HISS+SOC run on HfSeHBr (R3m, rhombohedral), 2D form, 2 layers thick finished: calculated bandgap = 1.79 eV
LDA run on CdS (R3m), (11-20) surface, 6.2 Å film finished: calculated bandgap = 1.77 eV [expt.: bulk CdS (greenockite, P63mc): band gap = 2.4 eV]
HSE06 run on palladium(II) selenide (101) surface (P4₂/mmc, tetragonal), 12.7 Å thick film (remark: doubtful) finished: calculated bandgap = 0.47 eV [expt.: PdSe (B34, P42/m): band gap = 0.2 eV (polycrystal, thermal gap, n-type)]
HSE06 run on Ba4AuPTeS (Pm) finished: calculated bandgap = 0.93 eV
HSE06 run on Al₂Pd₅Y (I4/mmm, tetragonal) finished: calculated bandgap = 0.00 eV
LDA run on PdIrHf₂ (Cmcm, orthorhombic) finished: calculated bandgap = 0.00 eV
N12-SX run on TlRbI₂ (101̄0) surface (R3̄m, rhombohedral), 7.2 Å thick film finished: calculated bandgap = 3.06 eV
r2SCAN+D3(BJ) run on YWB4 (Pbam), (010) surface, 11.6 Å film finished: calculated bandgap = 0.00 eV
HSE06 run on TcTlCsFCl₅ (Imm2, orthorhombic) finished: calculated bandgap = 0.00 eV
HSE06 run on Zn₃PtBa (I4mm, tetragonal) finished: calculated bandgap = 0.00 eV
HSE12s run on Ga₃RhSc₄, film, in (110) orientation,, around 9 angstroms thick, outermost gallium swapped out for indium finished: calculated bandgap = 0.00 eV
PBEsol run on Au₂Pd₃Pt (110) surface (P4/mmm, tetragonal), 11.9 Å thick film finished: calculated bandgap = 0.00 eV
HSE06 run on ordered In₀.₂₅Al₀.₇₅Sb (Cm, monoclinic) finished: calculated bandgap = 1.15 eV
HSE06 run on SnTi₂ (001) surface (Cmcm, orthorhombic), 8.9 Å thick film finished: calculated bandgap = 0.00 eV
HSE06@PBE run on scheelite-type BaWO4 (I41/a), (001) surface, 9.4 Å film finished: calculated bandgap = 6.33 eV
HSE06 run on GaNi₃Mn, film, in (110) orientation,, film thickness ~8 Å, plane indexed on the ordered lattice, Pd replacing the outermost Ni atoms finished: calculated bandgap = 0.00 eV